At the HSE level, interstitial H near the interface of nitrided SiO2 on 4H-SiC(11-20) (0.2 Å into the 4H-SiC from interface 1, bonded to 1 N at charge +1, bonded to 1 Si at charge -1) (remark: one site in one model) shows a net spin magnetic moment in charge state 0 of 1 μB, a Q(H) from IAO analysis, charge state 0 of 0.00 e and a max. Hirshfeld spin per atom (H, q = 0) of 0.43 μB.

At the HSE level, interstitial O near the interface of HfO2/SiO2 on Si(110) (1.1 Å into the amorphous SiO2 from interface 1, the upper (110) face of Si against SiO2, bonded to 2 Si at charge 0, bonded to 2 Si at charge -2) (remark: one site in one model; its rebonding leaves an atom further out short of a bond) shows a net spin magnetic moment in charge state -1 of 1 μB, a shortest bond distance from the O atom, to a neighbouring Si, charge state -1 of 1.630 angstrom, a Q(O) from IAO analysis, charge state -1 of -0.92 e and a max. Hirshfeld spin per atom (Si, q = -1) of 0.47 μB.

According to HSE, the Ni_W-V_S defect pair in a free-standing 2H-WS2 monolayer (remark: the spin is unsure; such sites, shapes and spins missed their lab check) has a total spin magnetization for charge state -1 of 1 μB.

According to HSE, an O vacancy with added 2 F near the interface of monoclinic HfO2(001) on amorphous SiO2 (1.5 Å into the monoclinic HfO2 from interface 1) (remark: one site in one model) has a net spin magnetic moment in charge state -2 of 0.00 μB.

According to HSE, V_O near the a-La2O3/a-SiO2 interface (distance to interface 1 = 3.3 Å, in a-SiO2, Si coordination number 2) (remark: one site in one model) has a net spin magnetic moment in charge state +1 of 1 μB, a minimum Si–Si distance across the vacancy (q = +1) of 3.88 angstrom and a max. Hirshfeld spin per atom (Si, q = +1) of 0.66 μB.

According to HSE, a Si dangling bond (backed by three O) with added NH2 near the interface of nitrided SiO2 on Si(001) (5.9 Å from interface 1 on the amorphous SiO2 side) (remark: one site in one model) has a net spin magnetic moment in charge state 0 of 0.00 μB.

At the HSE level, the oxygen vacancy with added fluorine near the interface between Si4O5N2 and (001) silicon (1.5 Å from interface 1 on the amorphous Si4O5N2 side) (remark: one site in one model) shows a net spin magnetic moment in charge state +1 of 0.00 μB, a shortest bond distance from the F atom, to a neighbouring Si, charge state +1 of 1.756 angstrom and a Q(F) from IAO analysis, charge state +1 of -0.45 e.